Relaxed structures from a DFT study of the reaction Si3H8* + Cl* → SiH3SiH2SiH2* + HCl* on Co/Si-terminated CoSi(100) precovered with 8.5 Cl per nm²

They can include metastable forms and reference structures, such as a clean host or a free molecule. Learned potentials proposed many of the starting structures, and made any amorphous part.

A slab (Cl10Co48Si48), relaxed in rev-vdW-DF2 with the first 48 atoms held:
106
Lattice="12.4992 0 0 -3.1248 9.3744 0 0 0 27.5" pbc="T T F"
Co 0 2.219 6
Co 6.25 2.219 6
Co 3.125 5.344 6
Co 9.374 5.344 6
Co 0 8.469 6
Co 6.25 8.469 6
Si 0.983 0 6.055
Si 7.232 0 6.055
Si 4.107 3.125 6.055
Si 10.357 3.125 6.055
Si 0.983 6.25 6.055
Si 7.232 6.25 6.055
Si 4.687 0.58 6.874
Si 10.937 0.58 6.874
Co 2.468 1.562 6.929
Co 8.718 1.562 6.929
Si 1.562 3.704 6.874
Si 7.812 3.704 6.874
Co -0.657 4.687 6.929
Co 5.593 4.687 6.929
Si -1.562 6.829 6.874
Si 4.687 6.829 6.874
Co 2.468 7.812 6.929
Co 8.718 7.812 6.929
Co 4.687 2.468 8.21
Co 10.937 2.468 8.21
Co 1.562 5.593 8.21
Co 7.812 5.593 8.21
Co -1.562 8.718 8.21
Co 4.687 8.718 8.21
Si 0.58 1.562 8.264
Si 6.829 1.562 8.264
Si 3.704 4.687 8.264
Si 9.954 4.687 8.264
Si 0.58 7.812 8.264
Si 6.829 7.812 8.264
Co 5.344 0 9.138
Co 11.594 0 9.138
Si 3.125 0.983 9.084
Si 9.374 0.983 9.084
Co 2.219 3.125 9.138
Co 8.469 3.125 9.138
Si 0 4.107 9.084
Si 6.25 4.107 9.084
Co -0.906 6.25 9.138
Co 5.344 6.25 9.138
Si 3.125 7.232 9.084
Si 9.374 7.232 9.084
Co -0.002 2.219 10.406
Co 6.262 2.217 10.406
Co 3.141 5.351 10.405
Co 9.405 5.357 10.408
Co -0.007 8.464 10.44
Co 6.258 8.459 10.43
Si 4.107 3.099 10.48
Si 10.354 3.104 10.483
Si 0.979 6.248 10.483
Si 7.246 6.255 10.471
Si -2.144 9.356 10.526
Si 4.113 9.365 10.501
Co 2.483 1.527 11.311
Co 8.731 1.542 11.294
Si 1.572 3.664 11.296
Si 7.845 3.679 11.29
Co -0.639 4.626 11.337
Co 5.615 4.641 11.31
Si -1.526 6.784 11.344
Si 4.714 6.795 11.309
Co 2.48 7.796 11.334
Co 8.769 7.788 11.346
Si 10.883 0.539 11.364
Si 4.647 0.551 11.365
Co 7.845 5.593 12.534
Co 4.779 2.474 12.593
Co 10.985 2.452 12.585
Co 1.576 5.565 12.554
Co 4.7 8.643 12.638
Si 6.898 1.545 12.713
Si 0.609 1.569 12.702
Si 3.709 4.682 12.702
Co -1.587 8.623 12.708
Si 9.973 4.691 12.756
Si 0.62 7.812 12.817
Si 6.883 7.75 12.764
Co 2.297 3.09 13.4
Co 8.498 3.082 13.439
Co -0.783 6.085 13.437
Co 8.471 9.284 13.442
Si 6.387 4.011 13.506
Co 5.311 6.147 13.455
Si 3.164 7.103 13.469
Co 2.265 9.273 13.47
Si 0.131 3.929 13.683
Si 9.398 7.087 13.663
Si 9.887 1.417 14.3
Si 3.729 1.459 14.302
Cl 2.058 0.102 14.808
Cl 5.255 9.249 14.837
Cl 0.304 6.763 15.253
Cl 5.761 4.961 15.419
Cl 11.324 0.434 15.669
Cl 5.165 0.487 15.695
Cl 8.892 2.883 15.701
Cl 2.934 2.998 15.668
Cl -0.331 3.65 15.729
Cl 9.187 6.631 15.712
